Simulation summary

At the r2SCAN+rVV10 level, the etch step Cl2(g) → Cl (on a further Si) + Cl (on the site's own Si and its neighbour H), with the surface's Si-H (the named bond) parted (the first reaction of Cl2 near the Si-H end group's bond of (*Si)(*SiH)2SiH) on Si(110), with one H on each top Si atom (1.25 nm² cell) (remark: its k-points omit Γ, so the gap may be too wide) shows a highest occupied level of the slab (before the step, relative to vacuum) of -5.31 eV and a lowest unoccupied level of the slab (before the step, relative to vacuum) of -3.23 eV.
At the r2SCAN+rVV10 level, the etch step (*O)3SiF + HF(g) + MeOH(g) → (*O)2SiF2 + *OH + CH3OH(g) (HF breaking the Si-O back bond, with MeOH as the proton's relay) on α-cristobalite SiO2(101) slab terminated by 4.9 single Si–OH groups per nm² of surface (cell area 1.63 nm²) shows a highest occupied level of the slab (before the step, relative to vacuum) of -8.21 eV, a lowest unoccupied level of the slab (before the step, relative to vacuum) of -1.53 eV, a highest occupied level of the slab (after the step, with any gaseous product gone, relative to vacuum) of -8.24 eV and a lowest unoccupied level of the slab (after the step, with any gaseous product gone, relative to vacuum) of -1.79 eV.